compound & space group & system & method & lowest optical phonon frequency at Γ (imaginary shown as negative) [cm^-1] \\
\hline
WPd2Ag & P4/mmm & +0.75% biaxial strain in the (001) plane & HSE06 hybrid DFT & 90.09 \\